First-principles data

We ran r2SCAN+rVV10 on HfCl4 adsorbed on dehydrated amorphous SiO2 with 1.4 free OH groups per nm² and strained, exposed Si atoms (1.45 nm² cell) (remark: one patch of a glass that a learned potential made; the slab has a lower form) and found that its entropy change upon adsorption within the harmonic approximation, T = 250 °C, p = 1 bar is -177 J/(mol K).
We ran transition-state theory on rev-vdW-DF2//r2SCAN+rVV10 on the reaction MoCl5 → MoCl4* + Cl* on hydroxylated monoclinic HfO2(-111), with 2.3 terminal OH and 2.3 bridging OH per nm² (1.31 nm² cell, gas at 10 Pa) (remark: this method missed its lab check on sticking probabilities; a higher saddle may lie on the way; an unconfirmed saddle; from a constrained structure, not a true saddle; includes a rearrangement of the surface; other bonds change too; the saddle covers only part of the step; the saddle may be that of another motion) and found that its E_a(from adsorbed state, 250 °C) in the Arrhenius rate law is 0.31 eV, its log10 k_fwd (k_fwd in s⁻¹, adsorbed reactant) at 250 °C is 9.7 and its lg(r_f / s⁻¹) per site, reverse reaction excluded, T = 250 °C is 4.1.
We ran optB88-vdW//r2SCAN+rVV10 on HfCl4 adsorbed on a full inhibitor layer of butanal (bound by butanal → C4H7O* + ½ H2; 4.0 per nm²) on clean W(110) surface (1.48 nm² cell) (remark: not checked against measurements) and found that its ΔE_ads for the molecularly adsorbed state (negative = stable) is -0.55 eV.
We ran transition-state theory on rev-vdW-DF2//r2SCAN+rVV10 on Mo(CO)6 adsorbed on a full inhibitor layer of diethyl sulfide (bound by Et2S → C2H5S* + C2H5*; 2.2 per nm²), less one molecule per cell, on bare TiN(100) (1.78 nm² cell, gas at 10 Pa) (remark: not checked against measurements; the inhibitors move aside, over an unknown barrier; with estimated vibrations) and found that its lg θ_eq for molecular adsorption at 250 °C, with no reactions considered is -7.2.
We ran rev-vdW-DF2//r2SCAN+rVV10 on bis(acetylacetonato)dicarbonylruthenium adsorbed on a full inhibitor layer of bis(dimethylamino)dimethylsilane (bound by SiMe2(NMe2)2 → SiC6H17N2* + ½ H2; 1.9 per nm²), less one molecule per cell, on clean Ru(0001) surface (1.57 nm² cell) (remark: not checked against measurements) and found that its ΔE_ads for the molecularly adsorbed state (negative = stable) is -2.04 eV.
We ran transition-state theory on r2SCAN+rVV10 on the reaction [C4H9S]* + Ru(acac)2(CO)2 → acac* + [C4H9S]Ru(acac)(CO)2 (Ru(acac)2(CO)2 = bis(acetylacetonato)dicarbonylruthenium) at a full inhibitor layer of butanethiol (bound by BuSH → C4H9S* + ½ H2; 6.1 per nm²) on clean Cu(111) surface (1.48 nm² cell, gas at 10 Pa) (remark: not checked against measurements; a structure isn't fully relaxed; a surface atom is drawn up, over an unknown barrier; an inhibitor lifts off the surface, over an unknown barrier; from a constrained structure, not a true saddle; the final products' energy is unknown; with estimated vibrations) and found that its common logarithm of the net per-site reaction rate in s⁻¹ at 150 °C, competition from other reactions ignored is -51.6, its common logarithm of the net per-site reaction rate in s⁻¹ at 250 °C, competition from other reactions ignored is -42.2 and its common logarithm of the net per-site reaction rate in s⁻¹ at 350 °C, competition from other reactions ignored is -35.7.